At the transition-state theory on r2SCAN+rVV10 level, the reaction OH* + OctSH → C8H17S* + H2O (OctSH = 1-octanethiol) on a-SiO2 with a surface OH coverage of 4.1 per nm² (2.90 nm² periodic slab, gas held at 10 Pa) (remark: not checked against measurements; one patch of a glass that a learned potential made; the slab has a lower form) shows a −k_B d ln k_des/d(1/T) of the gaseous product at 250 °C of 0.47 eV, a log10 of the frequency factor for desorption of the gaseous product in s⁻¹ at 250 °C of 15.4 and a log10[k_des(product) (s⁻¹)] at 250 °C of 10.9.